Calculations on Y<sub>3</sub>Si<sub>6</sub>N<sub>11</sub> [P4bm, tetragonal] with HSE06@PBE yield a theoretical band gap E<sub>g</sub> of 4.46 eV.

Calculations on ordered Al<sub>3</sub>Si<sub>0.5</sub>Ge<sub>0.5</sub> [P-6m2, hexagonal] (+3% strain along the [1-100] axis, no transverse cell relaxation) with DFT (PBE) (remark: doubtful) yield a ΔE vs. the undeformed cell of 5.178 meV/atom.